Calculated properties

We ran GGA-PBEsol on N interstitial at the asymmetric 70° (10 6̄ 4̄ 1)/(8 6̄ 2̄ 9̄) grain boundary in hcp Ru (site ranked 42 of 130 from the most stable by a learned potential, 0.99 solute atoms per nm²) (remark: not checked against measurements) and found that its ΔE_seg (reference: solute at its most stable site in bulk Ru, negative = favourable) is -1.14 eV.